Calculated properties

Crystal & Case & Functional & Remark & Result \\
\hline
NiCl$_{2}$ on Ni/Si-terminated NiSi(111) with 7.8 preadsorbed Ni atoms/nm² & 1.16 nm² cell & r2SCAN+rVV10//rev-vdW-DF2 & the same calculation in rev-vdW-DF2 missed its lab check on clean surfaces; it may split as it lands & adsorption energy (negative values indicate binding) -4.39 eV \\
Si2H6 adsorbed on aminated monoclinic HfO2(001), with 3.8 bridging NH2 and 3.8 bridging OH per nm² & coverage 0.95 per nm², intact & rev-vdW-DF2//r2SCAN+rVV10 & not checked against measurements; the surface is metastable, as it has a lower form & E$_{ads}$ (negative for stable adsorption) -0.41 eV \\
ZrCp(NMe2)3 adsorbed on fluorinated β-Ga2O3(010), with 2.9 terminal F and 8.7 bridging F per nm² & coverage 0.73 per nm², intact & r2SCAN+rVV10 & not checked against measurements; the surface is metastable, as it has a lower form; a bond of the surface opens & E$_{ads}$ (negative for stable adsorption) -3.48 eV \\
Ru(EtCp)2 adsorbed on hydroxylated bixbyite In2O3(111), with 3.4 bridging OH per nm² & coverage 0.56 per nm², intact & ωB97M-V//r2SCAN+rVV10 & not checked against measurements & E$_{ads}$ (negative for stable adsorption) -1.28 eV \\
GeH$_{4}$ on pristine hexagonal wurtzite ZnO(10-10) & coverage 0.75 per nm², intact & ωB97M-V//r2SCAN+rVV10 & not checked against measurements; at best metastable, as a reacted form is lower in r2SCAN+rVV10 & E$_{ads}$ (negative for stable adsorption) -0.47 eV \\
Ir(hfac)(CO)2 adsorbed on Ir(211) precovered with 4.4 Al per nm² & 1.82 nm² cell, hfac: hexafluoroacetylacetonate & r2SCAN+rVV10//rev-vdW-DF2 & the same calculation in rev-vdW-DF2 missed its lab check on clean surfaces; it may split as it lands & adsorption energy (negative values indicate binding) -6.29 eV \\
Al(CH$_{3}$)$_{2}$Cl on N(CH$_{3}$)$_{2}$-covered, Al-terminated Al$_{3}$Ti(110) (N(CH$_{3}$)$_{2}$ coverage 3.6 nm⁻²) & 1.4 nm² cell & RPBE//rev-vdW-DF2 & the same calculation in rev-vdW-DF2 missed its lab check on clean surfaces; an adsorbed state may be short-lived & adsorption energy (negative values indicate binding) 0.26 eV \\
CH3N(CH3)CH2C(CH3)O adsorbed on Al/Ni-terminated NiAl(110) precovered with 6.4 O per nm² & 0.94 nm² cell & optB88-vdW//rev-vdW-DF2 & the same calculation in rev-vdW-DF2 missed its lab check on clean surfaces; the surface itself rearranges; the layer rearranges into a higher form than its reference, and a lower one may exist; the search may have missed a lower arrangement of the layer & adsorption energy (negative values indicate binding) -2.27 eV; weakening of adsorption relative to the clean surface (positive if weaker) -0.57 eV \\